Calculated properties

According to RPBE, Cl diffusion along the coincident-site Cu(111)/Si3N4(0001) heterointerface (β-Si3N4) (9:1 coincidence cell, rotation angle 0°, Si3N4 strained by -0.3% and -0.3%) (remark: the same calculation in r2SCAN missed its lab check; an idealized interface) has a vacancy-mediated migration barrier of substitutional Cl on Cu sites along [-101], as an Cl–vacancy pair of 1.59 eV and a vacancy-mediated migration barrier of substitutional Cl on Cu sites along [1-21], as an Cl–vacancy pair of 1.59 eV.